r2SCAN+rVV10 run on acetic acid adsorbed on hydroxylated rutile SnO2(110), with 4.7 terminal OH and 4.7 bridging OH per nm², non-dissociative adsorption, θ = 0.78 nm⁻² (remark: not checked against measurements; depends on the slab's thickness) finished: Ead (negative values indicate attraction to the surface) = -0.81 eV
r2SCAN+rVV10//rev-vdW-DF2 run on W(110) with adsorbed AlH₃(N(CH₃)₃) (remark: the same calculation in rev-vdW-DF2 missed its lab check) finished: adsorption energy, with more negative values meaning stronger binding = -4.42 eV, formation energy (reference phases: Al(s), CH₄(g), NH₃(g), H₂(g)) = -1.49 eV
rev-vdW-DF2//r2SCAN+rVV10 run on ZrCp(NMe2)3 adsorbed on Si(111), with one CH3 on each top Si atom, non-dissociative adsorption, θ = 0.87 nm⁻² (remark: not checked against measurements) finished: Ead (negative values indicate attraction to the surface) = -0.53 eV
vdW-DF2 run on pyridine/Ni(111), clean surface, non-dissociative adsorption, θ = 1.20 nm⁻² (remark: the same calculation in r2SCAN+rVV10 missed its lab check) finished: Ead (negative values indicate attraction to the surface) = -0.25 eV
r2SCAN+rVV10 run on atomic Cl adsorbed on Cu(100), with half a layer of Cl in fourfold hollows (c(2×2)), θ = 0.99 nm⁻² (remark: not checked against measurements) finished: Ead (negative values indicate attraction to the surface) = -1.71 eV, energy of adsorption from half an isolated Cl₂ molecule = -0.40 eV
rev-vdW-DF2 run on EtI adsorbed on Ru(0001), with a full layer of H in fcc hollows, non-dissociative adsorption, θ = 0.99 nm⁻² (remark: not checked against measurements) finished: Ead (negative values indicate attraction to the surface) = -0.40 eV
ωB97M-V//r2SCAN+rVV10 run on CoCp2 adsorbed on β-Si3N4(0001) with 6.0 OH and 6.0 NH per nm², coverage 0.67 per nm², intact (remark: not checked against measurements; the surface is metastable, as it has a lower form) finished: Ead (negative values indicate attraction to the surface) = -0.61 eV
optB88-vdW//rev-vdW-DF2 run on AlCl₃ adsorbate on the aluminum-terminated (001) face of θ-CuAl₂ (remark: the same calculation in rev-vdW-DF2 missed its lab check) finished: adsorption energy, with more negative values meaning stronger binding = -1.92 eV, formation energy E_f with respect to solid aluminum and gaseous HCl and H₂ = -5.21 eV
r2SCAN+rVV10 run on atomic O adsorbed on fluorinated β-Ga2O3(010), with 2.9 terminal F and 8.7 bridging F per nm², θ = 0.73 nm⁻² (remark: not checked against measurements; the surface is metastable, as it has a lower form; a bond of the surface opens) finished: Ead (negative values indicate attraction to the surface) = -1.53 eV, energy of adsorption from half an isolated O₂ molecule = 1.30 eV
r2SCAN+rVV10//rev-vdW-DF2 run on Si₂Cl₆/HfSi(210) adsorption system (Si-terminated surface, crystal axes chosen so that b < c < a) (remark: the same calculation in rev-vdW-DF2 missed its lab check; a pose with a barely broken bond is lower; some starts fell apart, so it may be short-lived) finished: adsorption energy, with more negative values meaning stronger binding = -1.46 eV, ΔE_form with HCl, SiH₄ and H₂ gases as the energy reference = -6.37 eV
HSE06-D3//r2SCAN+rVV10 run on TiCl₄ on AlN(0001) with 75% of top Al sites capped by NH₂ and 25% by NH₃, non-dissociative adsorption, θ = 1.00 nm⁻² (remark: not checked against measurements; the slab has an unscreened polarization field) finished: Ead (negative values indicate attraction to the surface) = -0.55 eV
r2SCAN+rVV10//rev-vdW-DF2 run on SiCl3I adsorbed on Si-terminated C54-TiSi2(111) (remark: the same calculation in rev-vdW-DF2 missed its lab check) finished: adsorption energy, with more negative values meaning stronger binding = -0.47 eV, formation energy relative to HCl(g), SiH₄(g), HI(g) and H₂(g) = -3.61 eV
rev-vdW-DF2 run on HfCp(NMe2)3 adsorbed on bare Ta(110), coverage 0.81 per nm², intact (remark: the same calculation in r2SCAN+rVV10 missed its lab check) finished: Ead (negative values indicate attraction to the surface) = -2.58 eV
r2SCAN+rVV10//rev-vdW-DF2 run on SiH₃N(CH₃)₂ adsorbed on the Mo(321) surface (remark: the same calculation in rev-vdW-DF2 missed its lab check; some starts fell apart, so it may be short-lived) finished: adsorption energy, with more negative values meaning stronger binding = -3.34 eV, formation energy relative to CH₄(g), NH₃(g), SiH₄(g) and H₂(g) = -1.48 eV
HSE06-D3//r2SCAN+rVV10 run on atomic H adsorbed on bare Si0.5Ge0.5(100), with buckled dimers (p(2×2)), θ = 0.82 nm⁻² (remark: the same calculation in r2SCAN+rVV10 missed its lab check; one random arrangement of the alloy) finished: Ead (negative values indicate attraction to the surface) = -2.98 eV, energy of adsorption from half an isolated H₂ molecule = -0.71 eV
vdW-DF2 run on EtI adsorbed on bare RuO2(110), non-dissociative adsorption, θ = 0.85 nm⁻² (remark: the same calculation in r2SCAN+rVV10 missed its lab check) finished: Ead (negative values indicate attraction to the surface) = -1.11 eV
RPA+rSE@PBEsol//r2SCAN+rVV10 run on InMe3 adsorbed on bare α-Al2O3(0001), non-dissociative adsorption, θ = 0.73 nm⁻² (remark: not checked against measurements; at best metastable, as a reacted form is lower in r2SCAN+rVV10) finished: Ead (negative values indicate attraction to the surface) = -0.98 eV
optB88-vdW//rev-vdW-DF2 run on NiI₂(ads) on NiSi₂(111) with Si termination (remark: the same calculation in rev-vdW-DF2 missed its lab check) finished: adsorption energy, with more negative values meaning stronger binding = -3.56 eV, formation energy E_f with respect to solid nickel and gaseous HI and H₂ = -2.83 eV
r2SCAN+rVV10 run on RuCp2 adsorbed on amorphous SiO2 with 4.1 Si-CH3 per nm², coverage 0.69 per nm², intact (remark: not checked against measurements; one small patch, and a learned potential made the glass) finished: Ead (negative values indicate attraction to the surface) = -0.52 eV
HSE06-D3//r2SCAN+rVV10 run on BCl₃ adsorbed at aminated monoclinic HfO₂(001) (bridging NH₂: 3.8 nm⁻², bridging OH: 3.8 nm⁻²), non-dissociative adsorption, θ = 0.95 nm⁻² (remark: not checked against measurements; the surface is metastable, as it has a lower form) finished: Ead (negative values indicate attraction to the surface) = -1.82 eV
RPBE//rev-vdW-DF2 run on RhCl(PF₃)₂ adsorbed on H-precovered Rh(111) with 12.7 H atoms per nm², 1.57 nm² of surface per periodic cell (remark: the same calculation in rev-vdW-DF2 missed its lab check on clean surfaces) finished: adsorption energy, with more negative values meaning stronger binding = -1.17 eV
optB88-vdW//rev-vdW-DF2 run on CH₃NCCH₂(ads) on the mixed Sc–Si termination of ScSi(010) (unit cell edges c < a < b) (remark: the same calculation in rev-vdW-DF2 missed its lab check) finished: adsorption energy, with more negative values meaning stronger binding = -2.80 eV, ΔE_form with CH₄, NH₃ and H₂ gases as the energy reference = 2.22 eV
optB88-vdW//rev-vdW-DF2 run on SiHCl₃ adsorbed at the Si-terminated (011) face of MnP-structured RhSi, with axes b < a < c (remark: the same calculation in rev-vdW-DF2 missed its lab check) finished: adsorption energy, with more negative values meaning stronger binding = -0.58 eV, ΔE_form with HCl, SiH₄ and H₂ gases as the energy reference = -3.08 eV
vdW-DF2 run on pyridine adsorbed on Ir(111), with a quarter layer of O in fcc hollows (2×2), non-dissociative adsorption, θ = 0.98 nm⁻² (remark: not checked against measurements; at best metastable, as a reacted form is lower in r2SCAN+rVV10) finished: Ead (negative values indicate attraction to the surface) = -1.12 eV
rev-vdW-DF2 run on CH3CH(CH3)NCH2 adsorbed on Ni/Si-terminated NiSi(010) (axes b < a < c) (remark: this method missed its lab check) finished: adsorption energy, with more negative values meaning stronger binding = -2.52 eV, ΔE_form with CH₄, NH₃ and H₂ gases as the energy reference = 1.65 eV
optB88-vdW//rev-vdW-DF2 run on HCl adsorbed on Si-terminated tetragonal MoSi2(112) precovered with 3.2 CH per nm², 1.24 nm² of surface per periodic cell (remark: the same calculation in rev-vdW-DF2 missed its lab check on clean surfaces) finished: adsorption energy, with more negative values meaning stronger binding = -0.33 eV, ΔE_ads relative to the clean surface (positive = weaker adsorption) = -0.03 eV
rev-vdW-DF2 run on Hf(OMe)4 adsorbed on Co(0001), with a full layer of H in fcc hollows, non-dissociative adsorption, θ = 1.19 nm⁻² (remark: not checked against measurements; counts from the monomer, though the vapour can be largely dimers) finished: Ead (negative values indicate attraction to the surface) = -0.63 eV
r2SCAN+rVV10 run on HfCp2Cl2 adsorbed on amorphous Si2N2O with 1.7 NH2, 3.4 OH and 3.4 NH per nm², non-dissociative adsorption, θ = 0.85 nm⁻² (remark: not checked against measurements; one small patch, and a learned potential made the glass; the surface is metastable, as it has a lower form) finished: Ead (negative values indicate attraction to the surface) = -0.96 eV
HSE06-D3//r2SCAN+rVV10 run on NH2 adsorbed on 4H-SiC(0001), with one H on each top Si atom, coverage 1.02 per nm², intact (remark: not checked against measurements; at best metastable, as a reacted form is lower in r2SCAN+rVV10) finished: Ead (negative values indicate attraction to the surface) = -0.14 eV
RPBE-D3//r2SCAN+rVV10 run on pyridine adsorbed on fluorinated bixbyite In2O3(111), with 3.4 bridging F per nm², non-dissociative adsorption, θ = 0.56 nm⁻² (remark: not checked against measurements) finished: Ead (negative values indicate attraction to the surface) = -1.17 eV
rev-vdW-DF2 run on cyclopentadiene adsorbed on N/Ti-terminated TiN(100) (remark: this method missed its lab check) finished: adsorption energy, with more negative values meaning stronger binding = -0.69 eV, formation energy referenced to gas-phase CH₄ and H₂ = 5.31 eV
r2SCAN+rVV10 run on fluorine adatom on amorphous InGaZnO₄ with a surface OH density of 6.9 per nm², θ = 0.86 nm⁻² (remark: not checked against measurements; one small patch, and a learned potential made the glass; the surface is metastable, as it has a lower form) finished: Ead (negative values indicate attraction to the surface) = -2.59 eV, energy of adsorption from half an isolated F₂ molecule = -1.73 eV